Computed values

According to r2SCAN-D4//ωB97X-D3(BJ), the NbFCl⁻ + F dissociation channel of electron attachment to an isolated NbF2Cl molecule (remark: not checked against measurements; a ground state's spin is unsure) has a thermodynamic threshold energy at 0 K of 5.12 eV.